tetragonal Ga3La2Pt4Sn (P-4m2) | r2SCAN meta-GGA | electron occupation of the 4s subshell per gallium atom: 1.2 | occupied Ga 4s band centre relative to E_F: -6.82 eV | electron occupation of the 4p subshell per gallium atom: 2.1 | occupied Ga 4p band centre relative to E_F: -3.29 eV | electron occupation of the 5s subshell per tin atom: 1.3 | occupied Sn 5s band centre relative to E_F: -7.96 eV
hexagonal DyInPd (P-62m) | r2SCAN meta-GGA | electron occupation of the 5d subshell per dysprosium atom: 2.0 | occupied Dy 5d band centre relative to E_F: -2.30 eV | electron occupation of the 4d subshell per palladium atom: 9.3 | occupied Pd 4d band centre relative to E_F: -3.35 eV | electron occupation of the 5s subshell per indium atom: 1.1 | occupied In 5s band centre relative to E_F: -5.82 eV
tetragonal As2CoSrV (I-4m2) | r2SCAN meta-GGA | electron occupation of the 4p subshell per arsenic atom: 4.2 | occupied As 4p band centre relative to E_F: -3.47 eV
ZrTa2Mn3 (P4/mmm) | r2SCAN meta-GGA | electron occupation of the 4d subshell per zirconium atom: 3.2 | occupied Zr 4d band centre relative to E_F: -2.01 eV | electron occupation of the 5d subshell per tantalum atom: 4.0 | occupied Ta 5d band centre relative to E_F: -2.50 eV | electron occupation of the 3d subshell per manganese atom: 6.0 | occupied Mn 3d band centre relative to E_F: -1.47 eV
BaSrSi4 (Pnma) | r2SCAN meta-GGA | electron occupation of the 5p subshell per barium atom: 6.0 | mean energy of the filled barium 5p states measured from the valence band edge: -13.12 eV | electron occupation of the 3p subshell per silicon atom: 3.1 | mean energy of the filled silicon 3p states measured from the valence band edge: -2.21 eV
KTaMoO6 (P3) | r2SCAN meta-GGA | electron occupation of the 3p subshell per potassium atom: 6.0 | mean energy of the filled potassium 3p states measured from the valence band edge: -10.25 eV | electron occupation of the 5d subshell per tantalum atom: 2.3 | mean energy of the filled tantalum 5d states measured from the valence band edge: -2.95 eV | electron occupation of the 4d subshell per molybdenum atom: 3.3 | mean energy of the filled molybdenum 4d states measured from the valence band edge: -3.90 eV
monoclinic ordered Cs0.5Na0.5MnBr3 (C2/c) | r²SCAN+U+rVV10 | electron occupation of the 5p subshell per cesium atom: 6.0 | mean energy of the filled cesium 5p states measured from the valence band edge: -6.45 eV | electron occupation of the 3d subshell per manganese atom: 5.2 | mean energy of the filled manganese 3d states measured from the valence band edge: -2.73 eV | electron occupation of the 4p subshell per bromine atom: 5.7 | mean energy of the filled bromine 4p states measured from the valence band edge: -1.30 eV
Y4Pd3Ga (Pmm2) | r2SCAN meta-GGA | electron occupation of the 4d subshell per yttrium atom: 1.9 | occupied Y 4d band centre relative to E_F: -2.13 eV | electron occupation of the 4d subshell per palladium atom: 9.3 | occupied Pd 4d band centre relative to E_F: -3.47 eV | electron occupation of the 4s subshell per gallium atom: 1.2 | occupied Ga 4s band centre relative to E_F: -6.36 eV
NaOsO2F2 (P21/c) | r2SCAN meta-GGA | electron occupation of the 5d subshell per osmium atom: 5.3 | mean energy of the filled osmium 5d states measured from the valence band edge: -4.73 eV | electron occupation of the 2p subshell per oxygen atom: 4.8 | mean energy of the filled oxygen 2p states measured from the valence band edge: -4.80 eV | electron occupation of the 2p subshell per fluorine atom: 5.6 | mean energy of the filled fluorine 2p states measured from the valence band edge: -5.11 eV
monoclinic Cr2O8SnTl (C2/m) | r²SCAN+U | electron occupation of the 5s subshell per tin atom: 0.6 | occupied Sn 5s band centre relative to E_F: -8.83 eV | electron occupation of the 5p subshell per tin atom: 0.8 | occupied Sn 5p band centre relative to E_F: -6.61 eV | electron occupation of the 2p subshell per oxygen atom: 4.7 | occupied O 2p band centre relative to E_F: -4.52 eV
Y2Fe3Al14 (P63/mmc) | r2SCAN meta-GGA | electron occupation of the 4d subshell per yttrium atom: 2.3 | occupied Y 4d band centre relative to E_F: -2.31 eV | electron occupation of the 3d subshell per iron atom: 7.2 | occupied Fe 3d band centre relative to E_F: -1.33 eV | electron occupation of the 3p subshell per aluminum atom: 2.2 | occupied Al 3p band centre relative to E_F: -3.82 eV
monoclinic GaNaP3Sr2 (C2/m) | r2SCAN meta-GGA | electron occupation of the 4s subshell per gallium atom: 1.0 | mean energy of the filled gallium 4s states measured from the valence band edge: -7.69 eV | electron occupation of the 4p subshell per gallium atom: 2.0 | electron occupation of the 3p subshell per phosphorus atom: 4.4 | mean energy of the filled phosphorus 3p states measured from the valence band edge: -2.33 eV
tetragonal NiPtScZn (I-4m2) | r2SCAN meta-GGA | electron occupation of the 3d subshell per scandium atom: 2.1 | occupied Sc 3d band centre relative to E_F: -2.81 eV | electron occupation of the 3d subshell per nickel atom: 8.9 | occupied Ni 3d band centre relative to E_F: -1.83 eV | electron occupation of the 5d subshell per platinum atom: 9.1 | occupied Pt 5d band centre relative to E_F: -3.92 eV
SbAs2Se6 (C2/c) | r²SCAN+rVV10 | electron occupation of the 4p subshell per selenium atom: 4.3 | occupied Se 4p band centre relative to E_F: -3.02 eV
rhombohedral Mo2Ta2W3 (R-3m) | r2SCAN meta-GGA | electron occupation of the 5d subshell per tantalum atom: 3.9 | occupied Ta 5d band centre relative to E_F: -2.48 eV | electron occupation of the 5d subshell per tungsten atom: 4.9 | occupied W 5d band centre relative to E_F: -2.64 eV | electron occupation of the 4d subshell per molybdenum atom: 5.3 | occupied Mo 4d band centre relative to E_F: -2.51 eV
orthorhombic Ag2Au9Sr3 (Immm) | r2SCAN meta-GGA | electron occupation of the 4d subshell per silver atom: 9.9 | occupied Ag 4d band centre relative to E_F: -4.64 eV | electron occupation of the 5d subshell per gold atom: 9.8 | occupied Au 5d band centre relative to E_F: -4.26 eV
orthorhombic Au3MgZn2 (Cmmm) | r2SCAN meta-GGA | electron occupation of the 5d subshell per gold atom: 9.8 | occupied Au 5d band centre relative to E_F: -5.12 eV | electron occupation of the 3d subshell per zinc atom: 10 | occupied Zn 3d band centre relative to E_F: -7.88 eV
tetragonal AtBi5Ca8 (I-4) | r²SCAN+rVV10 | electron occupation of the 6s subshell per bismuth atom: 1.8 | mean energy of the filled bismuth 6s states measured from the valence band edge: -10.20 eV | electron occupation of the 6p subshell per bismuth atom: 4.9 | mean energy of the filled bismuth 6p states measured from the valence band edge: -1.62 eV | electron occupation of the 6p subshell per astatine atom: 5.6 | mean energy of the filled astatine 6p states measured from the valence band edge: -4.68 eV
tetragonal Al3La2Pt4Si (P-4m2) | r2SCAN meta-GGA | electron occupation of the 5d subshell per lanthanum atom: 2.1 | occupied La 5d band centre relative to E_F: -2.72 eV | electron occupation of the 4f subshell per lanthanum atom: 0.2 | occupied La 4f band centre relative to E_F: -2.14 eV | electron occupation of the 5d subshell per platinum atom: 9.0 | occupied Pt 5d band centre relative to E_F: -3.90 eV
monoclinic PrRb3Tb2Te6 (C2/m) | r²SCAN+rVV10 | electron occupation of the 5p subshell per tellurium atom: 4.8 | mean energy of the filled tellurium 5p states measured from the valence band edge: -1.60 eV
triclinic C16H10Br2F4N2 (P-1) | r²SCAN+rVV10 | electron occupation of the 4p subshell per bromine atom: 5.3 | mean energy of the filled bromine 4p states measured from the valence band edge: -1.40 eV | electron occupation of the 2p subshell per fluorine atom: 5.1 | mean energy of the filled fluorine 2p states measured from the valence band edge: -6.89 eV
cubic Ge2NOSr6 (Fm-3m) | r²SCAN+rVV10 | electron occupation of the 2p subshell per nitrogen atom: 4.9 | occupied N 2p band centre relative to E_F: -1.10 eV
tetragonal La2Nb2O5Se2 (I4/mmm) | r2SCAN meta-GGA | electron occupation of the 5d subshell per lanthanum atom: 1.4 | occupied La 5d band centre relative to E_F: -4.78 eV | electron occupation of the 4f subshell per lanthanum atom: 0.2 | occupied La 4f band centre relative to E_F: -3.71 eV | electron occupation of the 4d subshell per niobium atom: 2.9 | occupied Nb 4d band centre relative to E_F: -5.09 eV
orthorhombic MnSe2 (Cmce) | r²SCAN+rVV10 | electron occupation of the 3d subshell per manganese atom: 5.3 | occupied Mn 3d band centre relative to E_F: -3.68 eV | electron occupation of the 4p subshell per selenium atom: 4.5 | occupied Se 4p band centre relative to E_F: -3.24 eV